DFT results

According to rev-vdW-DF2, the band of the C-C stretch of CH3 bonded to C (mixed with the rock of CH3 bonded to C; the higher in wavenumber of 2 such; one mode per cell) at the reacting site after the step Ge-H* + Hf(NEtMe)4 → Ge-Hf(NEtMe)3* + HNEtMe on H-terminated Ge(100)-(2×1) (one H per dimer atom) (slab model with a cell area of 1.3 nm²) (remark: the product may have lower forms) has a harmonic frequency ω of 1043 cm⁻¹.

At the rev-vdW-DF2 level, the band of the Ga-O stretch of O bonded to Al, Ga and In (mixed with the Al-O stretch of O bonded to Al, Ga and In; skeletal bend at In bonded to five O; one mode per cell) at the reacting site before the step O-H* + O-AlMe2* → (O)2AlMe* + CH4 (earlier: AlMe3 monomer binds at O-H and loses Me as CH4) on amorphous InGaZnO₄ with a surface OH density of 6.9 nm⁻² (slab model with a cell area of 1.2 nm²) (remark: such values missed their lab check in r2SCAN+rVV10; one small patch, and a learned potential made the glass) shows a harmonic frequency ω of 743 cm⁻¹.

At the rev-vdW-DF2 level, the band of the umbrella of CH3 bonded to C (one mode per cell) at the reacting site before the step O-H* + O-Si(nPr)Cl2* → (O)2Si(nPr)Cl* + HCl (earlier: Si(nPr)Cl3 binds at O-H and loses Cl as HCl) on amorphous SiO₂ with a surface OH density of 4.1 nm⁻² (slab model with a cell area of 1.5 nm²) (remark: such values missed their lab check in r2SCAN+rVV10; one small patch, and a learned potential made the glass) shows a harmonic frequency ω of 1361 cm⁻¹.

According to DFT-PBEsol, the band of the skeletal bend at Si bonded to three C and three Mo (mixed with the Mo-C stretch of CH3 bonded to Mo and Si; symmetric Mo-Si stretch of Si bonded to three C and three Mo; one mode per cell) at the reacting site after the step SiMe3(NMe2) → SiMe3* + NMe2* on uncovered (110) face of molybdenum (slab model with a cell area of 1.1 nm²) (remark: such values missed their lab check in r2SCAN+rVV10; the product may have lower forms) has a harmonic frequency ω of 332 cm⁻¹.

According to r2SCAN+rVV10, the band of the torsion of CH3 bonded to N (mixed with the symmetric Ru-N stretch of N bonded to two C and two Ru; motion of the slab's own bonds; one mode per cell) at the reacting site after the step SiMe3(NMe2) → SiMe3* + NMe2* on Ru(0001), with a quarter layer of O in hcp hollows (2×2) (1.0 nm² cell) (remark: such values missed their lab check in r2SCAN+rVV10; the product may have lower forms) has a harmonic frequency ω of 350 cm⁻¹ and a harmonic band position after H → D exchange of 316 cm⁻¹.

According to HSE06 at r2SCAN's lattice, Al-site B adjacent to Al-site Ge in w-aluminum nitride (charge -1, Cs symmetry, local vibrational mode: the only one, mainly a stretch of N-B) has a harmonic frequency ω of 1358 cm⁻¹.

At the RPBE at r2SCAN's lattice level, an interstitial O atom adjacent to an interstitial O atom in zinc blende Si₀.₅Ge₀.₅ in F-43m (an ordered alloy, charge 0, Cs symmetry, local vibrational mode: the 2nd highest of 7, mainly a stretch of Si-O) shows a harmonic vibrational frequency (64-site supercell, single k-point) of 879 cm⁻¹.

At the DFT-r2SCAN level, a missing Sc atom adjacent to an interstitial H atom in cubic scandium oxide (charge -2, C1 symmetry, local vibrational mode: the highest of 3, mainly a stretch of O-H) (remark: rough, as the stretch pulls hard on its neighbours) shows a harmonic frequency ω of 3402 cm⁻¹, a harmonic LVM frequency ω after D-for-H substitution at the defect of 2479 cm⁻¹ and an ω_harm (¹⁶O→¹⁸O, one O at 0.98 Å from defect H) of 3391 cm⁻¹.

According to HSE06 at r2SCAN's lattice, Al on Ga's site next to Si on Ga's site in wurtzite GaN in P63mc (charge +1, Cs symmetry, local vibrational mode: the highest of 9 found about its light atoms, mainly a stretch of N-Si) (remark: further local modes may be missing; may lie within the host's longitudinal optical band) has a harmonic frequency ω of 784 cm⁻¹.

At the HSE06 at r2SCAN's lattice level, a missing S atom adjacent to an interstitial H atom in cubic zinc sulfide (charge -1, C2v symmetry, local vibrational mode: the 2nd highest of 3, a bend or wag of H across its bonds to Zn and Zn) (remark: the cell may be too small) shows a harmonic vibrational frequency (64-site supercell, single k-point) of 642 cm⁻¹.

According to DFT-r2SCAN, S-site C adjacent to S-site C in 2H-molybdenum disulfide in P6₃/mmc (2H polytype, at the measured lattice, charge -2, D3h symmetry, local vibrational mode: the 3rd highest of 4, shared by the defect's C and C, 2-fold degenerate) has a harmonic frequency ω of 689 cm⁻¹, a harmonic frequency from the reduced set of displacements used to compare functionals of 691 cm⁻¹ and a harmonic frequency with both ¹²C atoms of the defect replaced by ¹³C of 662 cm⁻¹.

At the DFT-PBEsol level, the band of the antisymmetric N-C stretch of CH3 bonded to N (mixed with the rock of CH3 bonded to N; the lower in wavenumber of 2 such; one mode per cell) at the reacting site after the step SiMe2(NMe2)2 → SiMe2(NMe2)* + NMe2* on bare monoclinic HfO2(-111) (1.3 nm² cell) (remark: such values missed their lab check in r2SCAN+rVV10; the product may have lower forms) shows a harmonic frequency ω of 1025 cm⁻¹.

At the DFT-r2SCAN level, C on O's site next to Sr on Hf's site in HfZrO4 in Pc (polar orthorhombic phase, Hf and Zr in alternate (001) planes, charge -1, at a 3-fold site of O, C1 symmetry, local vibrational mode: the 2nd highest of 2, an asymmetric Hf-C-Zr stretch) (remark: its lab check passed, but had no case like this; may lie within the host's longitudinal optical band) shows a harmonic frequency ω of 796 cm⁻¹.

According to PBEsol at r2SCAN's lattice, Sn on In's site next to interstitial H in zinc-blende InP in F-43m (charge 0, C3v symmetry, local vibrational mode: the 3rd highest of 4, mostly of atoms other than the defect's H, 2-fold degenerate) (remark: may lie within the host's longitudinal optical band) has a harmonic vibrational frequency (64-site supercell, single k-point) of 341 cm⁻¹.

According to RPBE at r2SCAN's lattice, Al-site Ca adjacent to Al-site Si in α-alumina in R-3c (charge -2, C1 symmetry, local vibrational mode: the only one, mainly a stretch of O-Si) (remark: its lab check passed, but had no case like this) has a harmonic frequency ω of 924 cm⁻¹.

According to r2SCAN+rVV10, the band of the symmetric C-H stretch of CH2 bonded to C and Ir (one mode per cell) at the reacting site after the step Ru(EtCp)2 → C14H17Ru* + H* (Ru(EtCp)2 dissociates at a C-H bond of an ethyl's CH3) on uncovered (111) face of iridium (slab model with a cell area of 1.0 nm²) (remark: such values missed their lab check in r2SCAN+rVV10; the product may have lower forms) has a harmonic frequency ω of 2975 cm⁻¹, a Morse-estimated fundamental ν01 of 2835 cm⁻¹ and a harmonic band position after H → D exchange of 2162 cm⁻¹.

At the r2SCAN+rVV10 level, the band of the Si-O stretch of OH bonded to Si (the higher in wavenumber of 2 such; 3 modes per cell) on NH₂/OH/NH-terminated amorphous Si₂N₂O (1.7, 3.4 and 3.4 groups/nm², respectively) (slab model with a cell area of 1.2 nm²) (remark: such values missed their lab check in r2SCAN+rVV10; one small patch, and a learned potential made the glass) shows an intensity-weighted band center in the harmonic approximation of 958 cm⁻¹.

At the DFT-PBEsol level, the band of the Mo-O stretch of O bonded to three La and Mo (mixed with the symmetric La-O stretch of O bonded to three La and Mo; one mode per cell) at the reacting site after the step O-H* + MoO2Cl2 → O-MoO2Cl* + HCl on hydroxyl-covered (0001) facet of hexagonal-phase La₂O₃ (10.0 OH/nm²) (slab model with a cell area of 1.2 nm²) (remark: such values missed their lab check in r2SCAN+rVV10; one of several forms of this termination; the product may have lower forms) shows a harmonic frequency ω of 732 cm⁻¹.

At the PBEsol at r2SCAN's lattice level, a substitutional S dopant adjacent to an interstitial H atom in carbon (C) in Fd-3m (charge -1, Cs symmetry, local vibrational mode: the 3rd highest of 3, a bend or wag of H across its bond to S) shows a harmonic frequency ω of 1678 cm⁻¹.

At the DFT-PBEsol level, the band of the antisymmetric Ga-F stretch of F bonded to two Ga (4 modes per cell) on fluorinated β-Ga2O3(010), with 2.9 terminal F and 8.7 bridging F per nm² (slab model with a cell area of 1.4 nm²) (remark: such values missed their lab check in r2SCAN+rVV10) shows an intensity-weighted band center in the harmonic approximation of 529 cm⁻¹.

At the rev-vdW-DF2 level, the band of the Si-Cl stretch of Cl bonded to Si (one mode per cell) at the reacting site before the step Cl* + H* → HCl(g) (at the two atoms of one dimer (Si-Cl and C-H)) on otherwise unpassivated Si(001)-2×1 surface (slab model with a cell area of 2.4 nm²) shows a harmonic frequency ω of 510 cm⁻¹.

According to r2SCAN+rVV10, the band of the skeletal bend at C bonded to As and three C (mixed with the C-As stretch of AsH bonded to Al and C; bend of AsH bonded to Al and C; the higher in wavenumber of 2 such; one mode per cell) at the reacting site after the step AsH2C(CH3)3(g) → AsHC(CH3)3* + H* (at two bonded surface atoms (bare Al and bare As)) on uncovered AlAs(110) surface (slab model with a cell area of 1.4 nm²) (remark: the product may have lower forms) has a harmonic frequency ω of 524 cm⁻¹ and a harmonic band position after H → D exchange of 451 cm⁻¹.

At the RPBE at r2SCAN's lattice level, N on P's site next to interstitial H in zinc-blende GaP in F-43m (charge 0, C3v symmetry, local vibrational mode: the 2nd highest of 4, a bend or wag of H across its bond to N, 2-fold degenerate) shows a harmonic vibrational frequency (64-site supercell, single k-point) of 917 cm⁻¹.

At the HSE06 at r2SCAN's lattice level, Ti-site Mg adjacent to an interstitial H atom in antiferrodistortive strontium titanate (charge -1, Cs symmetry, local vibrational mode: the highest of 3, mainly a stretch of O-H) (remark: the perfect host has unstable modes in r2SCAN; rough, as the stretch pulls hard on its neighbours) shows a harmonic frequency ω of 3580 cm⁻¹.

At the r2SCAN+rVV10 level, the band of the rock of CH3 bonded to N (mixed with the antisymmetric deformation of CH3 bonded to N; the highest in wavenumber of 3 such; 2 modes per cell) at the reacting site before the step N-Hf(NH2)(NMe2)2* + NH3 → N-Hf(NH2)2(NMe2)* + HNMe2 (earlier: Hf(NMe2)4 binds at N-H and loses NMe2 as HNMe2, then NH3 replaces the grafted group's NMe2 with NH2, releasing HNMe2) on (0001)-oriented β-Si₃N₄ with 6.0 NH₂ and 6.0 NH surface species per nm² (slab model with a cell area of 1.5 nm²) (remark: such values missed their lab check in r2SCAN+rVV10) shows an intensity-weighted band center in the harmonic approximation of 1266 cm⁻¹.

At the rev-vdW-DF2 level, the band of the skeletal bend at CH bonded to two C and Rh (mixed with the skeletal bend at Rh bonded to two C and 9 Rh; bend of CH bonded to two C and Rh; the highest in wavenumber of 3 such; one mode per cell) at the reacting site after the step RuCp2 → Ru(C5H5)* + C5H5* on uncovered (111) face of rhodium (slab model with a cell area of 1.0 nm²) (remark: such values missed their lab check in r2SCAN+rVV10; the product may have lower forms) shows a harmonic frequency ω of 748 cm⁻¹.

According to DFT-r2SCAN, S on As's site next to a vacancy of Ga in zinc-blende GaAs in F-43m (charge 0, C3v symmetry, local vibrational mode: the only one, 2-fold degenerate) (remark: the ground state's spin is unsure; a nearby empty level may soften the modes too much; another spin is lower in r2SCAN; may lie within the host's longitudinal optical band) has a harmonic frequency ω of 298 cm⁻¹, a harmonic vibrational frequency (64-site supercell, single k-point) of 301 cm⁻¹ and a harmonic vibrational wavenumber after ³²S → ³⁴S isotopic substitution at the S atom of the defect of 291 cm⁻¹.

At the DFT-r2SCAN level, an interstitial H atom adjacent to an interstitial H atom in calcium fluoride (CaF₂) in Fm-3m (charge 0, D3d symmetry, local vibrational mode: the highest of 3, mainly a stretch of H-H) shows a harmonic frequency ω of 4548 cm⁻¹ and a harmonic frequency with both H atoms of the defect replaced by D of 3217 cm⁻¹.

According to HSE06 at r2SCAN's lattice, Zn-site Al adjacent to an interstitial H atom in zinc telluride (ZnTe) in F-43m (charge 0, C3v symmetry, local vibrational mode: the 2nd highest of 3, a bend or wag of H across its bond to Al, 2-fold degenerate) has a harmonic vibrational frequency (64-site supercell, single k-point) of 728 cm⁻¹.